Simulation summary

At the PBEsol ΔSCF on r²SCAN+rVV10 geometries level, a surface Cu atom (bonded to 9 Cu, and to C and Co of the adsorbate; 0.1 Å above the adsorbate-free surface's top heavy atom) beside the adsorbed product of the step CoCp(CO)2 → Co(C5H5)(CO)* + CO* on bare Cu(111) slab (coverage 1.14 per nm²) (remark: its lab check passed, but had no case like this; not fully relaxed in its magnetic state; the product may have lower forms) shows a Cu 2p3/2 binding energy (referenced to the Fermi level, calibrated to one measured line) of 932.97 eV and an E<sub>B</sub>(Cu 2p3/2) − E<sub>B</sub>(substrate Cu 2p3/2) of 0.16 eV.